We ran DFT-PBEsol on monoclinic InAl5N6 (Cm, no. 8) (-1% uniaxial strain along [100]) and found that its longest N–X distance (X = first-shell neighbor) is 2.141 Å and its ⟨ε⊥⟩ is 0.271 %. When Ti3Nb2N5 (Immm) is calculated with DFT-r2SCAN, the longest N–X distance (X = first-shell neighbor) is 2.221 Å. We ran DFT-PBEsol on HfTi3N2 (Amm2) (+1% uniaxial strain along [010]) and found that its longest N–X distance (X = first-shell neighbor) is 2.188 Å and its ⟨ε⊥⟩ is -0.184 %. When orthorhombic TaNbCN (Pmm2, no. 25) is calculated with DFT-PBEsol, the longest N–X distance (X = first-shell neighbor) is 2.264 Å. When monoclinic InAl2N3 (Cm, no. 8) (+2.4% biaxial strain in the (010) plane) is calculated with DFT-PBE, the longest N–X distance (X = first-shell neighbor) is 2.216 Å and the perpendicular strain ε⊥ along the (010) normal is -1.395 %. We ran DFT-r2SCAN on orthorhombic Ti2CN (Cmmm, no. 65) and found that its longest N–X distance (X = first-shell neighbor) is 2.173 Å. When monoclinic ordered Sc0.5In0.25Ga0.125Al0.125N (Cm, no. 8) (+1.5% uniaxial strain along [010]) is calculated with DFT-PBEsol, the longest N–X distance (X = first-shell neighbor) is 2.343 Å and the ⟨ε⊥⟩ is -0.322 %.